First-principles data

Q: What does PET-OMat-S (machine-learned potential) give for CuCoSnSe4 [Imma]?
A: The ΔH<sub>f</sub> is -0.29 eV atom⁻¹.

Q: What does rev-vdW-DF2 give for WO<sub>2</sub> [Fm-3m]?
A: The ΔH<sub>f</sub> is -1.61 eV atom⁻¹.
In experiments on WO2 (monoclinic, P21/c), the formation enthalpy is -589.5 kJ/mol (298 K).

Q: What does HSE give for V<sub>2</sub>Sb [I4/mmm] (remark: doubtful: it includes the strain energy of another functional's geometry)?
A: The ΔH<sub>f</sub> is -0.14 eV atom⁻¹.

Q: What does HSE give for Ti<sub>3</sub>VSi<sub>2</sub>N<sub>2</sub> [P-3m1] (remark: doubtful: it includes the strain energy of another functional's geometry)?
A: The ΔH<sub>f</sub> is -1.18 eV atom⁻¹.

Task: estimate the vdW-DF2 result for TlNbO<sub>4</sub> [P2/c] (remark: doubtful: it includes the strain energy of another functional's geometry).
Answer: ΔH<sub>f</sub> -2.07 eV atom⁻¹

Task: estimate the RPA@PBEsol result for FePdNi [C2/m] (remark: doubtful: it includes the strain energy of another functional's geometry).
Answer: ΔH<sub>f</sub> -0.14 eV atom⁻¹

Task: estimate the GAM result for Ag12Al5Sn [P-62m].
Answer: ΔH<sub>f</sub> 0.05 eV atom⁻¹

Q: What does LDA give for C<sub>12</sub>H<sub>10</sub>CuN<sub>12</sub> [P-1] (remark: doubtful: it includes the strain energy of another functional's geometry)?
A: The ΔH<sub>f</sub> is -0.07 eV atom⁻¹.

Task: estimate the PET-OMat-S (machine-learned potential) result for YFe<sub>3</sub>Ni<sub>2</sub> [P6/mmm].
Answer: ΔH<sub>f</sub> -0.15 eV atom⁻¹

Task: estimate the HSE result for TlPtSbO<sub>6</sub> [P312] (remark: doubtful: it includes the strain energy of another functional's geometry).
Answer: ΔH<sub>f</sub> -0.94 eV atom⁻¹

Task: estimate the GAM result for Pt<sub>5</sub>Cu<sub>3</sub> [Cmmm].
Answer: ΔH<sub>f</sub> -0.10 eV atom⁻¹

Q: What does RPA@r2SCAN give for Al<sub>2</sub>CuAgO<sub>4</sub> [P-6m2]?
A: The ΔH<sub>f</sub> is -2.29 eV atom⁻¹.